First-principles data

compound  symmetry  system  method  remark  result
bare W(110) surface  -  bis(ethylbenzene)molybdenum adsorbed on a full inhibitor layer of aniline (bound by aniline → C6H6N* + ½ H2; 2.0 per nm²), supercell area of 1.48 nm²  transition-state theory on r2SCAN+rVV10  not checked against measurements; a structure isn't fully relaxed; with estimated vibrations  Arrhenius activation energy of molecular desorption (250 °C) 1.08 eV; log10 of the prefactor of molecular desorption in s⁻¹ (250 °C) 18.4; log10 of the rate constant of molecular desorption in s⁻¹ (150 °C) 5.5; log10 of the rate constant of molecular desorption in s⁻¹ (250 °C) 8.0; log10 of the rate constant of molecular desorption in s⁻¹ (350 °C) 9.7
m-zirconium(IV) oxide  -  Hf_Zr-Oᵢ complex, charge +2, C1 symmetry, local vibrational mode: the only one  DFT-r2SCAN  may lie within the host's longitudinal optical band  share of the mode's kinetic energy (on the defect's O) 0.50; share of the mode's kinetic energy (on an O 1.46 Å from the defect's O) 0.30; share of the mode's kinetic energy (on an O 1.50 Å from the defect's O) 0.16
P2 on tetragonal MoSi₂(112) with Si termination  -  -  RPBE//rev-vdW-DF2  the same calculation in rev-vdW-DF2 missed its lab check; the surface itself rearranges  formation energy (against PH3(g) and H2(g)) -1.35 eV
cubic diamond (carbon)  -  B_C, charge -1, defect conc. 1E20 cm-3, w/o free-carrier scattering  r2SCAN + T-matrix and Boltzmann transport  this method missed its lab check on dopants that give free carriers  reduction of the lattice thermal conductivity at 300 K 12 %; added thermal resistivity at 300 K 0.058 m K/kW
tetragonal (P42/nmc) phase of Hf₀.₅Zr₀.₅O₂ with cation-site Nb on 6.25% of cation sites and anion-site N on 3.12% of anion sites  -  fully relaxed Hf₁₅Zr₁₅Nb₂O₆₂N₂ supercell, one special quasi-random structure  DFT (LDA)  the same calculation in r2SCAN+rVV10 missed its lab check  energy relative to the polar Pca21 phase 36.6 meV per formula unit
H-doped β-Ga₂O₃ (C2/m, 2.78% of O sites substituted, 1.6×10²¹ cm⁻³)  -  ordered array of neutral impurities, 3 nearest-neighbor Ga of which 1 tetrahedral, pure host's r2SCAN lattice, local symmetry C_s, spin-orbit coupling neglected  LAK on r2SCAN geometries  not checked against measurements; another form is close in energy, and other methods may prefer it; the Fermi level is uncertain  Fermi level above the conduction band edge 1.040 eV
Al-site Cl at the commensurate Al₃Sc(111)/TaN(0001) heterointerface, with TaN in the WC structure type and N-terminated  -  0.87 nm² of interface per solute atom, surface cell ratio 1:4, relative rotation 0°, residual TaN strain -1.6% / -1.6%  DFT-PBEsol  the same calculation in r2SCAN missed its lab check; an idealized interface, with no sites tried inside the TaN; the fracture surfaces are metastable; the conductor would break within itself first  Rice-Wang change in the work of separation per solute atom (negative if embrittling) (solute on the Al3Sc fracture surface) -2.06 eV
amorphous Si4O5N2  -  one Cl2 molecule, at one cell's bottleneck, in a ring of 6 Si, 3 N and 3 O atoms, centred 1.85 Å from the nearest atom of the undisturbed glass, closest contact Cl to Si 2.66 Å, at the transition state  r2SCAN+rVV10  a learned potential made the glass; for the intact gas, which may also react with the glass  Bader charge of the molecule -0.06 e; bond length in the molecule 1.962 Å; largest displacement of an atom of the glass 0.76 Å; strain energy of the glass 1.02 eV
first TS of Si-N bond scission by the OH⁻ ion in aqueous solution (Si(NH₂)₂(OH)-NHSiH₃ cluster model of silicon nitride)  -  3 further explicit waters, etchant at 1 mol/L, associative path; at this point: Si-O forms  B3LYP-D4/C-PCM  -  Si-N distance (bond to the leaving group) 1.757 Å; magnitude of the imaginary frequency 154 cm-1; Si-O distance (forming bond) 2.429 Å; angle between the forming bond and the bond to the leaving group 175 degrees
bare Cu(111) versus methylated amorphous SiO2 (a model of SiOCH), with 2.8 Si-CH3 and 1.4 OH per nm²  -  initial uptake of bis(ethylcyclopentadienyl)ruthenium after the inhibitor aniline (100 Pa; a full layer wherever it stays), precursor at 10 Pa  transition-state theory on r2SCAN+rVV10 (no better than guessing on published processes)  this method missed its lab check on sticking probabilities; first steps on ideal surfaces, not a film's selectivity; one patch of a glass that a learned potential made; the slab may have a lower form; this approach missed its lab check on selectivity; uptake on Cu(111) is rough; uptake on SiOCH is rough  log10 of the uptake rate on Cu(111) over that on SiOCH (350 °C) 12.6
underdense amorphous InGaZnO₄ of density 4.75 g/cm³  -  Zn atom (bonded to 4 O; 3.34 Å from the defect) at an O vacancy (charge +2; the missing O was bonded to 1 In, 1 Ga and 1 Zn; nearest metals Zn at 2.0 Å, In at 2.3 Å, Ga at 2.9 Å, Zn at 3.2 Å and Ga at 3.3 Å)  DFT-r2SCAN  not checked against measurements; a learned potential made the glass; without the cell's charged background, about 0.2 eV higher per unit of positive charge; with the core hole its sign may differ  initial-state Zn 1s binding-energy shift (relative to its element's mean in the defect-free film) 0.14 eV; initial-state Zn 1s binding-energy shift (relative to the same atom without the defect) 0.05 eV
atomic chlorine adsorbed on ruthenium (0001) with silicon preadsorbed at 15.7 atoms/nm²  -  A = 1.02 nm²  rev-vdW-DF2  this method missed its lab check on clean surfaces; the layer is metastable  adsorption energy (negative if bound) -3.08 eV; change in adsorption energy from the clean surface (positive if weaker) 0.95 eV
3-atom Cu nanocluster on the CH₃-capped Si(111) surface, one CH₃ per top Si atom  -  most favorable adsorption geometry found, cluster unreacted with the surface  r2SCAN+rVV10  this method missed its lab check; an atom lies within the surface; may include a change of the surface itself; includes the cost of raising sunken adatoms to the surface  binding energy per atom against isolated adatoms (positive if bound) -0.60 eV; energy to detach one atom as an isolated adatom -0.32 eV
otherwise H-covered Ge(110)  -  band of the S-H stretch of SH bonded to Ge (one mode per cell) at the reacting site after the step H2S(g) → SH* + H* (at two bonded surface atoms (bare Ge and bare Ge)), 1.4 nm² cell  r2SCAN+rVV10  the product may have lower forms  mean length of the stretching bonds 1.344 Å; Cartesian force constant between the bond's two atoms (along the bond) 25.1 eV/Å²
freestanding Hf₀.₅Zr₀.₅O₂ membrane with (011) faces and 8 cation layers, derived from the monoclinic P21/c polymorph  -  alternating Hf and Zr planes, bare surfaces  PBEsol on r2SCAN+rVV10 geometries  not checked against measurements  surface energy (mean of both faces) 1.6 J/m²; energy relative to the bulk monoclinic (P21/c) phase 457.2 meV per cation; magnitude of the difference between its faces' vacuum levels 0.00 eV
gas-phase reaction V(OiPr)4 → V(OH)(OiPr)3 + propene  -  -  ωB97M(2)//PBE0-D3(BJ)  not checked against measurements  reaction enthalpy at 298 K 78.2 kJ/mol
baddeleyite-type hafnium(IV) oxide  -  migration of the nitrogen interstitial, path: the lowest for long-range travel within one plane, charge +3  DFT-HSE06  not checked against measurements  migration barrier 1.50 eV; migration volume (positive if pressure raises the barrier) 4.7 Å³; slope of the migration barrier with tensile biaxial strain in the (001) plane -59 meV/%; slope of the migration barrier with tensile strain under uniaxial stress along [100] -7 meV/%
aqueous cleavage of the Zn-O bond of Zn(OH)(H2O)2-OIn(OH)2(H2O) (a cluster model of an oxide of In, Ga, Zn or Sn, such as IGZO or ITO) by water  -  hydrolysis in pure H₂O, 3 explicit waters in addition to the reactants  ωB97M-V/SMD//B3LYP-D4  this method missed its lab check; the metal has fewer neighbors than in many solids, so may react far more easily than its film; the metal may hold too few waters; ωB97M-V's barriers on metals are below measured ones; forms with a further bridge, which can be much lower, were left out  Gibbs energy barrier at 25 °C (largest rise from the reactants or any minimum reached first) 33.7 kJ/mol; log10 of the Eyring rate per bond in s⁻¹ (25 °C, in pure water) 6.9
LuRh₃B₂  P6/mmm  -  RPBE  not checked against measurements  Fermi surface area summed over both spins 23.7 Å⁻²; mean Fermi velocity 5.92 ×10⁵ m/s; density of states at the Fermi level 0.374 states/(eV atom)
LuPtSi  Pnma  r2SCAN-relaxed structure, b < a < c  r2SCAN + SOC  -  ballistic conductance per area (across the (001) plane) 0.295 ×10¹⁵ S/m²; ballistic conductance per area (across the (100) plane) 0.311 ×10¹⁵ S/m²; ballistic conductance per area (across the (010) plane) 0.592 ×10¹⁵ S/m²; ballistic conductance per area (across the (110) plane) 0.522 ×10¹⁵ S/m²; ballistic conductance per area (across the (101) plane) 0.308 ×10¹⁵ S/m²; ballistic conductance per area (across the (011) plane) 0.539 ×10¹⁵ S/m²
one Sc atom on free-standing monolayer 1H-WS2 with one S vacancy in the upper face  -  where it lands from below  r2SCAN+rVV10  this method missed its lab check  height above the sheet's mid-plane -3.14 Å
isolated Hf⁰–Hf⁰ atom pair  -  lowest-energy state found, zero impact parameter, as a function of c.m. collision energy  scalar-relativistic Hartree-Fock  not checked against measurements; lacks spin-orbit coupling, which matters here  distance of closest approach (at 3 eV) 1.987 Å; distance of closest approach (at 10 eV) 1.734 Å; distance of closest approach (at 30 eV) 1.482 Å; distance of closest approach (at 100 eV) 1.205 Å
O interstitial in amorphous Ga-Zn-O (Ga:Zn = 1:5)  -  at a site where it relaxes in charge state 0 to a peroxide ion, with O–Zn bonds of 1.93 and 2.08 Å on one O and 1.94 and 1.98 Å on the other  DFT-r2SCAN  a learned potential made the glass; not checked against measurements, and a related check on crystals missed; one site in one model; includes a lasting rearrangement of the glass  transition level above valence band (0/-2) 0.32 eV
alpha-quartz silicon(IV) oxide  P3₂21  Y_Si, charge 0, spin 1/2, about C1 symmetry, nucleus: O with 2 Si at 1.60 to 1.61 Å, 2.6 Å from the atom with the most spin  PBEsol on HSE06 geometries  -  isotropic ¹⁷O hyperfine coupling a -0.15 MHz; axial ¹⁷O hyperfine coupling b (A∥ = a + 2b) -12.5 MHz; quadrupole coupling eQVzz/h of ¹⁷O -4.74 MHz; net spin on the atom (in its Voronoi cell) 0.073 electrons
gas-phase reaction GaCl2(NHtBu) → GaCl2(NH2) + Me2C=CH2  -  -  ωB97M(2)//PBE0-D3(BJ)  not checked against measurements  reaction enthalpy at 298 K 67.9 kJ/mol
Ir(111), with a quarter layer of O in fcc hollows (2×2)  -  reacted AlMe2(OiPr) (split into C4H10AlO (on Ir and O) and CH3 (on O)), coverage 0.98 per nm²  r2SCAN on r2SCAN+rVV10 geometries  other products may be lower  work function with the adsorbate 4.58 eV
MoCl₅ adsorbed on Mo(110) already carrying 10.7 H adatoms per square nanometre  -  A = 1.12 nm²  RPBE//rev-vdW-DF2  the same calculation in rev-vdW-DF2 missed its lab check on clean surfaces; the layer rearranges into a higher form than its reference, and a lower one may exist; an adsorbed state may be short-lived; it may split as it lands; a ligand has nearly left the adsorbed molecule  adsorption energy (negative if bound) -2.41 eV; change in adsorption energy from the clean surface (positive if weaker) 1.67 eV
CH2NH2 adsorbed on Si-terminated MnP-type RhSi(011) (axes b < a < c)  -  -  r2SCAN+rVV10//rev-vdW-DF2  the same calculation in rev-vdW-DF2 missed its lab check  formation energy (against CH4(g), NH3(g) and H2(g)) 0.43 eV
gas-phase ion-pair formation e⁻ + Ir(allyl) → Ir⁻ + allyl⁺ + e⁻  -  -  B2GP-PLYP-D3(BJ)//ωB97X-D3(BJ)  not checked against measurements; includes a large, rough spin-orbit shift  thermochemical threshold energy at 0 K 9.83 eV
gas-phase reaction InCl3(PH3) → InCl3 + PH3  -  -  ωB97M(2)//PBE0-D3(BJ)  this method missed its lab check  bond dissociation enthalpy at 298 K 68.2 kJ/mol
(111)/(110) interphase boundary between fcc rhodium and CsCl-structure RhAl  -  layers bottom-up, 10:5 surface cells, max. strain 2.4%, close-packed directions parallel  RPBE  the same calculation in r2SCAN missed its lab check; an idealized interface  work of adhesion (between the lower Rh and the upper RhAl) 3.17 J/m²
a-Al₂O₃ (7.2 OH/nm²)  -  reaction C4H4N* + H* → pyrrole at a full inhibitor layer of pyrrole (bound by pyrrole + OH* → C4H4N* + H2O; 2.7 per nm²), supercell area of 1.11 nm²  transition-state theory on rev-vdW-DF2//r2SCAN+rVV10  r2SCAN+rVV10 missed its lab check on layers' densities and losses; one patch of a glass that a learned potential made; the slab has a lower form  log10 of the net rate per site in s⁻¹, ignoring competing reactions (150 °C) 7.6; log10 of the net rate per site in s⁻¹, ignoring competing reactions (250 °C) 8.7; log10 of the net rate per site in s⁻¹, ignoring competing reactions (350 °C) 9.4; log10 of the net rate per site in s⁻¹, ignoring competing reactions (450 °C) 9.9